DFT results

TiMnIrZn (F-43m), (110) surface, 4.2 Å film by DFT (r2SCAN) (remark: doubtful) => average nearest-neighbor distance 2.508 Å, z_max − z_min of the slab's atomic positions 2.432 Å, smallest interatomic separation 2.469 Å
Y3Au2Zn, (110) film, about 13 Å thick, with Li for the outermost Au by DFT (PBEsol) => average nearest-neighbor distance 2.982 Å, thickness between the outermost atoms 10.60 Å, substituent–host NN distance in the slab 3.132 Å
β-polonium, (112̄0) slab, d_slab = 11.9 Å by DFT (PBEsol) => average nearest-neighbor distance 3.226 Å, z_max − z_min of the slab's atomic positions 9.296 Å, smallest interatomic separation 3.209 Å
La4N2SSe2 (C2/m), (010) surface, 6.0 Å film by DFT (r2SCAN) => average nearest-neighbor distance 2.441 Å, z_max − z_min of the slab's atomic positions 4.180 Å, smallest interatomic separation 1.975 Å
KNaGe2As2, (11-20) film, about 8 Å thick, with In for the outermost Na by DFT (PBEsol) => average nearest-neighbor distance 2.669 Å, thickness between the outermost atoms 7.302 Å, substituent–host NN distance in the slab 2.770 Å
monoclinic O₃TiV (P2₁/m, monoclinic), (0 1 0) slab, d_slab = 10.1 Å by DFT (r2SCAN) (remark: doubtful) => average nearest-neighbor distance 1.910 Å, z_max − z_min of the slab's atomic positions 9.455 Å, smallest interatomic separation 1.822 Å
tetragonal Ga₂IrRuSr (I4̄m2, tetragonal), (1 0 0) slab, d_slab = 10.6 Å by DFT (r2SCAN) => average nearest-neighbor distance 2.598 Å, z_max − z_min of the slab's atomic positions 9.024 Å, smallest interatomic separation 2.400 Å
Ni₅Pt₄, (100) film, parent-cubic {110} orientation, thickness of about 8 Å, with replacement of the outermost nickel by cobalt by DFT (PBEsol) => average nearest-neighbor distance 2.444 Å, thickness between the outermost atoms 6.554 Å, substituent–host NN distance in the slab 2.367 Å
ScHf2Zr4 (R-3m), (11-20) surface, 6.4 Å film by DFT (r2SCAN) => average nearest-neighbor distance 3.029 Å, z_max − z_min of the slab's atomic positions 4.877 Å, smallest interatomic separation 2.970 Å
UB2O6 (C2/c), sheet, 1 layer by r2SCAN+D3(BJ) => average nearest-neighbor distance 1.479 Å, thickness between the outermost atoms 3.514 Å, cell length a 4.213 Å, cell length b 12.64 Å
Mn2Rh3Ge, (010) film, about 13 Å thick (on the ordered crystal's own axes), with Fe for the outermost Mn by DFT (PBEsol) => average nearest-neighbor distance 2.534 Å, thickness between the outermost atoms 10.76 Å, substituent–host NN distance in the slab 2.578 Å
monoclinic CdHgTe₂ (P2₁/c, monoclinic), sheet, 2 monolayers by rVV10 => average nearest-neighbor distance 2.763 Å, thickness between the outermost atoms 10.66 Å, average spacing between neighboring layers 6.659 Å
tetragonal Al₂LaPtRh (P4/nmm, tetragonal), (1 0 0) slab, d_slab = 8.7 Å by DFT (r2SCAN) => average nearest-neighbor distance 2.573 Å, z_max − z_min of the slab's atomic positions 6.872 Å, smallest interatomic separation 2.391 Å
tetragonal NbTi (P4/mmm, tetragonal), (1 1 0) slab, d_slab = 9.7 Å by DFT (r2SCAN) => average nearest-neighbor distance 2.756 Å, z_max − z_min of the slab's atomic positions 7.392 Å, smallest interatomic separation 2.735 Å
monoclinic AgBr₂I (C2/m, monoclinic), (1 0 0) slab, d_slab = 11.0 Å by DFT (r2SCAN) => average nearest-neighbor distance 2.751 Å, z_max − z_min of the slab's atomic positions 9.916 Å, smallest interatomic separation 2.715 Å
tetragonal Ga₂HfMo₂ (P4/mbm, tetragonal), (1 0 1) slab, d_slab = 10.6 Å by DFT (r2SCAN) => average nearest-neighbor distance 2.567 Å, z_max − z_min of the slab's atomic positions 9.797 Å, smallest interatomic separation 2.432 Å